We ran HSE06 on r2SCAN geometries on In2O3 (Ia-3) with Lu on 3.12% of the In sites (9.5×10²⁰ cm⁻³) (periodic array of neutral dopants, site beside 6 O, at the undoped r2SCAN lattice, site symmetry 2, no spin-orbit coupling) (remark: not checked against measurements) and found that its calculated Eg (undoped host) is 2.587 eV.
We ran transition-state theory on rev-vdW-DF2//r2SCAN+rVV10 on tetrakis(dimethylamido)hafnium adsorbed on O-precovered Mo(110) (θ = 0.5 ML, threefold hollows, 2×1 structure) (1.12 nm² cell) (remark: not checked against measurements; the adsorbed molecule has a nearly broken bond) and found that its Ea(molecular desorption, 250 °C) in the Arrhenius rate law is 2.62 eV, its 150 °C rate constant for desorption as the intact molecule, as log10(k/s⁻¹) is -7.3, its 250 °C rate constant for desorption as the intact molecule, as log10(k/s⁻¹) is -1.4, its 350 °C rate constant for desorption as the intact molecule, as log10(k/s⁻¹) is 2.7 and its 450 °C rate constant for desorption as the intact molecule, as log10(k/s⁻¹) is 5.6.